First-principles data

Calculations on interstitial hydrogen close to the interface of SiO₂ with the (11̄00) face of 4H-SiC (1.8 Å into the amorphous SiO2 from interface 1, bonded to 1 O at charge +1, bonded to 1 O at charge -1) with HISS (remark: one site in one model; the H stays a proton, with its electrons on the stack's own atoms; the same calculation in HSE06 missed its lab check) yield an ε(+1/0) − E_VBM, 4H-SiC of 1.84 eV and an ε(0/-1) − E_VBM, 4H-SiC of 2.07 eV.